We ran PET-MAD-S 1.6 (machine-learned potential) on the Ca-In compound CaIn in Pm$\bar{3}$m, #221 (uniaxially strained by -1% along [111]) and found that its volume per atom is 27.9 Å³ per atom.

When Pb$_{3}$SnTe$_{4}$ (lead tin telluride) in Cmmm, #65 is calculated with GGA-PBEsol, the volume per atom is 32.9 Å³ per atom.